W5Re2C7 [P-6m2]
functional: DFT (r2SCAN)
B_0: 412 GPa

Ni3Rh2AgGa4Bi [Cmcm], (010)-oriented surface
functional: RPBE
H adsorption energy (RPBE): 0.73 eV

NiGeS [Pca21]
functional: DFT (r2SCAN)
crystallographic density D_x: 6.11 g/cc
signed distance to the hull of all other phases (positive above): 11 meV per atom
cohesive energy E_c: 4.24 eV atom⁻¹

ScTa2N3 [P63/mmc]
functional: DFT (r2SCAN)
B_0: 314 GPa